Formula & Space group & Case & Theory & Remark & Result \\
\hline
BaMgSi & P4/nmm & (100) surface, 11.5 Å film & WC & - & density of states N(E) averaged over approximately E_F ± 0.2 eV 0.299 states/eV per atom \\
Ag3Sn & Pmmn & (100) surface, 4.8 Å film & PW91 & - & density of states N(E) averaged over approximately E_F ± 0.2 eV 0.543 states/eV per atom \\
Ni2GeSi & Pmc21 & (010) surface, 5.8 Å film & DFT-PBEsol & - & density of states N(E) averaged over approximately E_F ± 0.2 eV 0.648 states/eV per atom \\
(010) ordered Zr0.5Ti0.5Si2 surface & Amm2 & 7.2 Å thin film & DFT (LDA) & - & density of states N(E) averaged over approximately E_F ± 0.2 eV 0.636 states/eV per atom \\
(11-20) CoAgAl4 surface & R-3m & 8.3 Å thin film & DFT-PBE & - & density of states N(E) averaged over approximately E_F ± 0.2 eV 0.526 states/eV per atom \\
(110) L10 NiPt surface & - & 11.5 Å thin film & DFT-PBE & - & density of states N(E) averaged over approximately E_F ± 0.2 eV 1.508 states/eV per atom; spin polarization ratio near the Fermi energy -56.08 %; highest spin magnetic moment among all atomic sites 0.813 Bohr magnetons \\
(100) FeCoTe2 surface & Imm2 & 9.8 Å thin film & DFT-PBEsol & - & density of states N(E) averaged over approximately E_F ± 0.2 eV 0.857 states/eV per atom; spin polarization ratio near the Fermi energy -17.38 %; highest spin magnetic moment among all atomic sites 1.890 Bohr magnetons \\
(110) lanthanum hexaboride surface & Pm-3m & 8.8 Å thin film & DFT (LDA) & - & density of states N(E) averaged over approximately E_F ± 0.2 eV 0.313 states/eV per atom \\
(110) W5Mo2 surface & C2/m & 4.3 Å thin film & vdW-DF-C09 & - & density of states N(E) averaged over approximately E_F ± 0.2 eV 1.033 states/eV per atom \\
CoAg & - & (11-20)-oriented film, film thickness ~8 Å & RPBE & - & density of states N(E) averaged over approximately E_F ± 0.2 eV 1.000 states/eV per atom; spin polarization ratio near the Fermi energy -66.68 %; highest spin magnetic moment among all atomic sites 1.792 Bohr magnetons \\
NbRu2Al & P4/mmm & (110) surface, 8.7 Å film & DFT (LDA) & - & density of states N(E) averaged over approximately E_F ± 0.2 eV 0.535 states/eV per atom \\
(001) pyrite-type copper diselenide surface & - & 6.1 Å thin film & DFT-PBEsol & - & density of states N(E) averaged over approximately E_F ± 0.2 eV 0.851 states/eV per atom \\
hcp Hf & P63/mmc & (11-20) surface, 6.4 Å film & DFT-r2SCAN & doubtful & density of states N(E) averaged over approximately E_F ± 0.2 eV 0.757 states/eV per atom \\
rock-salt hafnium(III) nitride & - & - & DFT-r2SCAN & - & density of states N(E) averaged over approximately E_F ± 0.2 eV 0.305 states/eV per atom; avg. Fermi velocity v_F 10.88 10⁵ m/s \\
Zr2NbN3 & Immm & (010) surface, 4.5 Å film & DFT-PBE & doubtful & density of states N(E) averaged over approximately E_F ± 0.2 eV 0.519 states/eV per atom \\
WTeSe & Pm & isolated sheet, 3L & DFT (LDA) & doubtful & density of states N(E) averaged over approximately E_F ± 0.2 eV 0.184 states/eV per atom \\
TaW2 & Fmmm & - & DFT-PBEsol & - & density of states N(E) averaged over approximately E_F ± 0.2 eV 0.441 states/eV per atom; avg. Fermi velocity v_F 7.854 10⁵ m/s \\
rock-salt ZrN & Fm-3m & (001) surface, 6.8 Å film & DFT-r2SCAN & - & density of states N(E) averaged over approximately E_F ± 0.2 eV 0.296 states/eV per atom \\
hafnium monosilicide & - & (100)-oriented film, film thickness ~10 Å & DFT-PBE & - & density of states N(E) averaged over approximately E_F ± 0.2 eV 0.510 states/eV per atom \\
CoTe2 & P-3m1 & - & DFT (LDA) & - & density of states N(E) averaged over approximately E_F ± 0.2 eV 0.522 states/eV per atom; avg. Fermi velocity v_F 5.510 10⁵ m/s \\
ZrNiGe2 & Pmn21 & (100) surface, 3.9 Å film & DFT-PBEsol & doubtful & density of states N(E) averaged over approximately E_F ± 0.2 eV 0.460 states/eV per atom \\
(11-20) WC-type niobium(III) nitride surface & - & 5.9 Å thin film & DFT-r2SCAN & - & density of states N(E) averaged over approximately E_F ± 0.2 eV 0.610 states/eV per atom \\
NiSi2 & - & (111) film, about 9 Å thick & DFT-PBE & - & density of states N(E) averaged over approximately E_F ± 0.2 eV 0.335 states/eV per atom \\
(100) AuCuBi surface & P4/nmm & 6.3 Å thin film & DFT-PBEsol & - & density of states N(E) averaged over approximately E_F ± 0.2 eV 0.562 states/eV per atom \\
Pb3CSe & P3m1 & - & rVV10 & - & density of states N(E) averaged over approximately E_F ± 0.2 eV 0.391 states/eV per atom \\
cobalt monoaluminide & - & (110)-oriented film, film thickness ~8 Å & DFT-PBEsol & - & density of states N(E) averaged over approximately E_F ± 0.2 eV 0.718 states/eV per atom \\
ordered PtGe0.5Si0.5 & Pmma & - & revPBE & - & density of states N(E) averaged over approximately E_F ± 0.2 eV 0.184 states/eV per atom \\
AuCu3-type NdPt3 & - & - & DFT-PBEsol & - & density of states N(E) averaged over approximately E_F ± 0.2 eV 2.073 states/eV per atom; avg. Fermi velocity v_F 1.235 10⁵ m/s; spin polarization ratio near the Fermi energy 75.74 %; highest spin magnetic moment among all atomic sites 2.693 Bohr magnetons \\
HfSeTe & P3m1 & isolated sheet, 1-layer-thick film & MS2 & - & density of states N(E) averaged over approximately E_F ± 0.2 eV 0.202 states/eV per atom \\
ZrTiGe2Si2 & F222 & (110) surface, 8.8 Å film & DFT-PBE & - & density of states N(E) averaged over approximately E_F ± 0.2 eV 0.621 states/eV per atom \\
(11-20) TiCrC2 surface & R-3m & 5.9 Å thin film & DFT-PBEsol & doubtful & density of states N(E) averaged over approximately E_F ± 0.2 eV 0.577 states/eV per atom \\
W2GeSi3 & Amm2 & (010) surface, 4.6 Å film & DFT-PBE & doubtful & density of states N(E) averaged over approximately E_F ± 0.2 eV 0.783 states/eV per atom \\